Simulation summary

At the r2SCAN+rVV10 level, HgBiSb (space group I4mm) shows an absorption cross section per unit volume of a small sphere in water from 400 to 700 nm of 16 μm²/μm³ and an absorption cross section per unit volume of a small sphere in water from 700 to 1350 nm of 1.5 μm²/μm³.
At the r²SCAN level, In2Rh3Ti2 (space group No. 166) shows an absorption cross section per unit volume of a small sphere in water from 400 to 700 nm of 9.0 μm²/μm³ and an absorption cross section per unit volume of a small sphere in water from 700 to 1350 nm of 4.6 μm²/μm³.
At the r²SCAN level, NbSiTa (space group No. 69) shows an absorption cross section per unit volume of a small sphere in water from 400 to 700 nm of 11 μm²/μm³ and an absorption cross section per unit volume of a small sphere in water from 700 to 1350 nm of 5.0 μm²/μm³.
According to r²SCAN, WMo9 (space group P4/mmm) has an absorption cross section per unit volume of a small sphere in water from 400 to 700 nm of 8.9 μm²/μm³ and an absorption cross section per unit volume of a small sphere in water from 700 to 1350 nm of 4.7 μm²/μm³.
According to r²SCAN, Au8Cu4Y (space group No. 139) has an absorption cross section per unit volume of a small sphere in water from 400 to 700 nm of 23 μm²/μm³ and an absorption cross section per unit volume of a small sphere in water from 700 to 1350 nm of 2.6 μm²/μm³.
According to r²SCAN, GaPdPtTi (space group No. 216) has an absorption cross section per unit volume of a small sphere in water from 400 to 700 nm of 15 μm²/μm³ and an absorption cross section per unit volume of a small sphere in water from 700 to 1350 nm of 6.4 μm²/μm³.
At the r²SCAN level, CrMoSi4 (space group No. 123) shows an absorption cross section per unit volume of a small sphere in water from 400 to 700 nm of 3.6 μm²/μm³ and an absorption cross section per unit volume of a small sphere in water from 700 to 1350 nm of 1.6 μm²/μm³.
At the r2SCAN+U level, Fe3InO12Sr4 (space group No. 229) shows an absorption cross section per unit volume of a small sphere in water from 400 to 700 nm of 15 μm²/μm³ and an absorption cross section per unit volume of a small sphere in water from 700 to 1350 nm of 14 μm²/μm³.
According to r²SCAN, TaNb2Ge (space group I-4) has an absorption cross section per unit volume of a small sphere in water from 400 to 700 nm of 12 μm²/μm³ and an absorption cross section per unit volume of a small sphere in water from 700 to 1350 nm of 4.1 μm²/μm³.
According to r²SCAN, Ni2Si (space group No. 59) has an absorption cross section per unit volume of a small sphere in water from 400 to 700 nm of 19 μm²/μm³ and an absorption cross section per unit volume of a small sphere in water from 700 to 1350 nm of 5.1 μm²/μm³.
At the r²SCAN level, Ag3BaPd2 (space group No. 191) shows an absorption cross section per unit volume of a small sphere in water from 400 to 700 nm of 24 μm²/μm³ and an absorption cross section per unit volume of a small sphere in water from 700 to 1350 nm of 7.3 μm²/μm³.
According to r2SCAN+rVV10, TlAg2InSe4 (space group I-4) has an absorption cross section per unit volume of a small sphere in water from 400 to 700 nm of 12 μm²/μm³ and an absorption cross section per unit volume of a small sphere in water from 700 to 1350 nm of 4.0 μm²/μm³.